Computed values

4H-silicon carbide, vanadium-on-silicon substitution, 4H polytype, quasicubic silicon site, +1 charge state, defect density 1 × 10²⁰ cm⁻³, without phonon-electron scattering / r2SCAN + T-matrix and Boltzmann transport (remark: this method missed its lab check on dopants that give free carriers; the defect's scattering is probably a little low) / mean phonon-defect scattering rate at 2 THz (force-constant perturbation only): 0.13 ns⁻¹ / mean phonon-defect scattering rate at 3 THz (force-constant perturbation only): 0.63 ns⁻¹ / mean phonon-defect scattering rate at 4 THz (force-constant perturbation only): 2.0 ns⁻¹ / mean phonon-defect scattering rate at 6 THz (force-constant perturbation only): 9.6 ns⁻¹ / mean phonon-defect scattering rate at 8 THz (force-constant perturbation only): 43 ns⁻¹ / mean phonon-defect scattering rate at 12 THz (force-constant perturbation only): 32 ns⁻¹
monoclinic hafnia, silicon-on-hafnium substitution, 1×10²⁰ cm⁻³ neutral defects, Si displaced from the lattice site after relaxation / PBEsol (partly with r2SCAN force constants) + T-matrix and Boltzmann transport (remark: the same calculation in r2SCAN missed its lab check; the host's anharmonic force constants fit less well than usual; rough, as an atom is too loosely held to be harmonic) / mean phonon-defect scattering rate at 1.5 THz (force-constant perturbation only): 20 ns⁻¹ / mean phonon-defect scattering rate at 2 THz (force-constant perturbation only): 39 ns⁻¹ / mean phonon-defect scattering rate at 3 THz (force-constant perturbation only): 80 ns⁻¹ / mean phonon-defect scattering rate at 4 THz (force-constant perturbation only): 91 ns⁻¹ / mean phonon-defect scattering rate at 6 THz (force-constant perturbation only): 99 ns⁻¹ / mean phonon-defect scattering rate at 8 THz (force-constant perturbation only): 140 ns⁻¹